r2SCAN meta-GGA run on scandium trialuminide (Pm-3m), point defect N_i, under 1 bar of N2, if no compound forms (remark: not checked against measurements; beyond the dilute limit, so only a formal value) finished: log10 of the nitrogen solubility (atoms per host atom) at 100 °C = 4.4, log10 of the nitrogen solubility (atoms per host atom) at 400 °C = 0.4, log10 of the nitrogen solubility (atoms per host atom) at 800 °C = -1.3
RPBE on rescaled r2SCAN geometries run on RhSi (Pnma), interstitial N, under 1 bar each of NH3 and H2, if no compound forms (remark: not checked against measurements) finished: log10 of the nitrogen solubility (atoms per host atom) at 100 °C = -38.0, log10 of the nitrogen solubility (atoms per host atom) at 400 °C = -20.7, log10 of the nitrogen solubility (atoms per host atom) at 800 °C = -12.5
PBEsol on rescaled r2SCAN geometries run on titanium (P63/mmc), N–vacancy complex, vacancies in equilibrium, under 1 bar of N2, if no compound forms (remark: not checked against measurements; a site further from the vacancy may bind it more; beyond the dilute limit, so only a formal value) finished: log10 of the nitrogen solubility (atoms per host atom) at 100 °C = 21.0, log10 of the nitrogen solubility (atoms per host atom) at 400 °C = 10.0, log10 of the nitrogen solubility (atoms per host atom) at 800 °C = 4.9
r2SCAN meta-GGA run on zirconium (P63/mmc), N–vacancy complex, vacancies in equilibrium, under 1 bar each of NH3 and H2, if no compound forms (remark: not checked against measurements; a site further from the vacancy may bind it more; beyond the dilute limit, so only a formal value) finished: log10 of the nitrogen solubility (atoms per host atom) at 100 °C = 11.2, log10 of the nitrogen solubility (atoms per host atom) at 400 °C = 7.2, log10 of the nitrogen solubility (atoms per host atom) at 800 °C = 5.5